According to r2SCAN, orthorhombic Ni8SiP2 in Immm, orthorhombic has an incompressibility of 215 GPa.